Computed values

We ran r²SCAN+rVV10 on SiHCl3 on Ta-ended bare θ-TaN(0001) (molecular adsorbate, areal density 1.12 nm⁻²) (remark: the surface is metastable, as it has a lower form; at best metastable, as a reacted form is lower in r2SCAN+rVV10) and found that its shortest bond from adsorbate Cl to surface Ta is 2.74 Å, its largest change in Si-Cl bond length on adsorption is 0.019 Å and its largest change in Si-H bond length on adsorption is 0.006 Å. When atomic Cl adsorbed on bare Ta(110) (coverage 0.81 per nm²) is calculated with r²SCAN+rVV10, the shortest bond from adsorbate Cl to surface Ta is 2.52 Å. When AlCl3/a-Ta2O5 with 4.7 surface OH groups per nm² (molecular adsorbate, areal density 0.79 nm⁻²) is calculated with r²SCAN+rVV10 (remark: partly dissociated, with a bond stretched by over 18%; one small patch, and a learned potential made the glass; the surface is metastable, as it has a lower form), the shortest bond from adsorbate Cl to surface Ta is 2.54 Å, the shortest bond from adsorbate Al to surface O is 1.86 Å, the shortest hydrogen bond (O-H···Cl, from the surface's H to the acceptor) is 2.19 Å and the largest change in Al-Cl bond length on adsorption is 0.382 Å. We ran r²SCAN+rVV10 on Cl adatom on clean TaC(100) (0.78/nm² coverage) and found that its shortest bond from adsorbate Cl to surface Ta is 2.40 Å.